CdZnSe2 in R3m, (11-20) surface, 16.8 Å film by DFT-PBE -> surface energy γ 0.2 J/m^2
MgZn3F8 in Immm by DFT (r2SCAN) -> lattice parameter a 6.216 angstrom, lattice parameter b 6.619 angstrom, c-axis lattice parameter 6.629 angstrom
orthorhombic ruthenium silicide Ru<sub>2</sub>Si in Pnma, No. 62 by PW91 -> electronic DOS in a window of about ±0.4 eV centered on the Fermi energy 0.770 states/eV per atom
CuPt-ordered InGaAs2 in R3m, (11-20) surface, 4.2 Å film by DFT-PBE -> computed direct gap E<sub>g</sub>,dir 1.796 eV [measured: Ga0.5In0.5As (alloy, F-43m): band gap = 0.72 eV (polycrystal, 300 K, direct, n = 5e16 to 2.5e18 cm-3, photoconductivity)]
MgHg4S5 in Cm, In substituting for Hg (site 1 of 4), 1 in 12 by DFT-PBE -> substitutional energy -0.7 eV
Ti2CN in C2/m by r2SCAN+D3(BJ)-ATM -> electronic DOS in a window of about ±0.4 eV centered on the Fermi energy 0.301 states/eV per atom
trigonal scandium indium nitride Sc<sub>2</sub>InN<sub>3</sub> (10-10) in P-3m1, No. 164, 11.1 Å film by hybrid DFT (HSE06) -> computed direct gap E<sub>g</sub>,dir 0.919 eV
monoclinic ordered Hg<sub>0.4</sub>Zn<sub>0.6</sub>Te<sub>0.4</sub>S<sub>0.2</sub>Se<sub>0.4</sub> in Cm, No. 8 by PET-OMat-S (machine-learned potential) -> ΔH<sub>mix</sub> relative to Hg<sub>2</sub>Zn<sub>3</sub>S<sub>3</sub>Se<sub>2</sub> (R3m) and Hg<sub>2</sub>Zn<sub>3</sub>Te<sub>3</sub>Se<sub>2</sub> (R3m) 15.94 meV per atom
TiN (titanium nitride), (001) surface plane, 4.2 Å film by DFT-PBEsol -> workfunction 2.7 eV [measured: TiN (Fm-3m): work function = 4.7 eV]
cubic intermetallic ThNi<sub>2</sub> in Fd-3m, No. 227, substitutional platinum impurity at the nickel site, 1 in 16 by PET-OMat-S (machine-learned potential) -> substitutional energy -1.2 eV
trigonal tin silicide SnSi<sub>2</sub> in P3m1, No. 156, neutral interstitial silicon, 24-atom cell, Sn-rich by PET-MAD-S 1.6 (machine-learned potential) -> E<sub>form</sub> 3.1 eV
scheelite-type sodium perrhenate, substitutional nitrogen impurity at the oxygen site, 12.5% N by DFT (LDA) -> total magnetic moment per cell 1 Bohr magnetons, highest spin moment of any atom 0.670 Bohr magnetons
rock salt zinc oxide in Fm-3m, No. 225 by DFT-PBE -> computed electronic band gap 0.7 eV [measured: ZnO (P63mc): band gap = 3.2 eV (bulk)]
InGaAlAs3 in Cm by DFT-PBEsol -> average volume per atom 25 Å3/atom
cubic Mn<sub>3</sub>Ga (110) in Fm-3m, No. 225, 4.0 Å film by DFT (LDA) (remark: not the ground state; doubtful) -> net magnetic moment μ 0.5 μB per atom
rhombohedral ordered Cd<sub>0.5</sub>Zn<sub>0.5</sub>S<sub>0.5</sub>Se<sub>0.5</sub> (11-20) in R3m, No. 160, 6.0 Å film by DFT (r2SCAN) -> ionisation energy 6.1 eV
Cu3Au-type LiAu<sub>3</sub> (111), 6.9 Å film by DFT-PBE -> workfunction 4.6 eV
cubic ordered CdTe<sub>0.25</sub>Se<sub>0.75</sub> in P-43m, No. 215 by PET-OMat-S+D3(BJ) (machine-learned potential) -> average volume per atom 30 Å3/atom
rhombohedral ordered Hf<sub>0.5</sub>Ti<sub>0.5</sub>C in R-3m, No. 166, neutral interstitial hydrogen, 28-atom cell by DFT-PBE -> electronic DOS in a window of about ±0.4 eV centered on the Fermi energy 0.162 states/eV per atom
Ta3NbN4 in Cmm2, neutral Ta vacancy (site 1 of 2), 32-atom cell, from the pure elements by SevenNet-l3i5+D3(BJ) (machine-learned potential) -> E<sub>form</sub> 3.8 eV
rhombohedral intermetallic RuCoAl<sub>4</sub> (11-20) in R-3m, No. 166, 4.0 Å film by DFT-PBE -> electronic DOS in a window of about ±0.2 eV centered on the Fermi energy 0.596 states/eV per atom
GeSi3 in Cmcm, (110) surface, 12.7 Å film, hydrogen-capped by DFT-PBE -> computed direct gap E<sub>g</sub>,dir 0.979 eV
tetragonal ZnSe (zinc selenide) in I-4m2, No. 119, substitutional phosphorus impurity at the selenium site, under -1% of biaxial strain in the (001) plane, 1 in 16 by PBE+D3 (remark: doubtful: it includes the strain energy of another functional's geometry) -> substitutional energy 1.8 eV
hexagonal BiTeCl (bismuth tellurochloride) in P6<sub>3</sub>mc, No. 186, two-dimensional crystal, 2 layers by PBE+D3(BJ) -> cleaving energy 0.3 J/m^2